We ran GGA-PBEsol on a neutral arsenic self-interstitial in Ga3AlP2As2 in Amm2 (32-site supercell) (remark: doubtful: the moment doesn't fit the electron count, so bands are partly filled on this k-mesh) and found that its total magnetization of the cell is 0.778 μ_B and its max. atomic spin moment m_s is 0.130 μ_B.

When a tungsten dopant on a vanadium site in Mg3V2O8 in Cmce (1 of 4 replaced) is calculated with PBEsol+SOC, the total magnetization of the cell is 0.999 μ_B, the max. atomic spin moment m_s is 0.787 μ_B and the maximum absolute site-resolved orbital moment m_orb is 0.009 μ_B.

When an iridium dopant on a gallium site (site 1 of 2) in ε-GaSe (1 of 16 replaced) is calculated with r²SCAN+rVV10 (remark: doubtful), the total magnetization of the cell is 0.222 μ_B and the max. atomic spin moment m_s is 0.133 μ_B.

We ran r²SCAN-L on a chlorine dopant on an oxygen site in fluorite PuO2 (1 of 16 replaced) and found that its total magnetization of the cell is 33 μ_B and its max. atomic spin moment m_s is 4.280 μ_B.

We ran HSE06 on a sulfur dopant on a nitrogen site in Fe7GaN2 in Fm-3m (1 of 8 replaced) and found that its total magnetization of the cell is 74.3 μ_B and its max. atomic spin moment m_s is 3.188 μ_B.

We ran SOGGA on a neutral Y vacancy (site 2 of 2) in Y2Sc5InN8 in R3m (48-atom cell) (remark: doubtful: the moment doesn't fit the electron count, so bands are partly filled on this k-mesh) and found that its total magnetization of the cell is 1.327 μ_B and its max. atomic spin moment m_s is 0.176 μ_B.

When a fluorine dopant on an oxygen site (next to 1 H and 1 P) in ferroelectric RDP (RbH2PO4) (1 of 16 replaced) is calculated with WC (remark: doubtful), the total magnetization of the cell is 0.407 μ_B and the max. atomic spin moment m_s is 0.006 μ_B.

We ran r²SCAN+D3(BJ) on a beryllium dopant on an oxygen site in O1-NiO2 (1 of 18 replaced) and found that its total magnetization of the cell is 2 μ_B and its max. atomic spin moment m_s is 0.681 μ_B.

We ran rev-vdW-DF2 on an aluminum dopant on a silicon site in CuGaSiO4 in I212121 (1 of 4 replaced) and found that its total magnetization of the cell is 1 μ_B and its max. atomic spin moment m_s is 0.227 μ_B.

When a gallium dopant on a cadmium site in CdCrF6 in R-3 (1 of 4 replaced) is calculated with LDA+U, the total magnetization of the cell is 9 μ_B and the max. atomic spin moment m_s is 2.283 μ_B.

We ran LDA on Ge substituting for As (site 2 of 6) in InAl2As3 in P3m1 (1 in 24) (remark: doubtful) and found that its total magnetization of the cell is 0.315 μ_B and its max. atomic spin moment m_s is 0.015 μ_B.

When a neutral missing tellurium atom (site 3 of 4) in Mo3VTe8 in P-6m2 (36-site supercell) is calculated with LDA (remark: doubtful: the moment doesn't fit the electron count, so bands are partly filled on this k-mesh), the total magnetization of the cell is 0.883 μ_B and the max. atomic spin moment m_s is 1.177 μ_B.

We ran r²SCAN+rVV10 on a vanadium dopant on a tin site in Ag2FeSnSe4 in Pmn21 (1 of 4 replaced) and found that its total magnetization of the cell is 1 μ_B and its max. atomic spin moment m_s is 3.401 μ_B.

We ran r²SCAN+rVV10 on a bismuth dopant on a sulfur site (site 3 of 3) in Y3MnAlS7 in P63 (1 of 14 replaced) (remark: not the ground state) and found that its total magnetization of the cell is 9 μ_B and its max. atomic spin moment m_s is 4.221 μ_B.

When an iodine dopant on a selenium site in GeSe2 in I-42d (1 of 32 replaced) is calculated with LDA (remark: doubtful: the moment doesn't fit the electron count, so bands are partly filled on this k-mesh), the total magnetization of the cell is 0.832 μ_B and the max. atomic spin moment m_s is 0.059 μ_B.

We ran GGA-PBEsol on a selenium dopant on a silver site in delafossite AgInO2 (1 of 16 replaced) (remark: doubtful: the moment doesn't fit the electron count, so bands are partly filled on this k-mesh) and found that its total magnetization of the cell is 1.158 μ_B and its max. atomic spin moment m_s is 0.258 μ_B.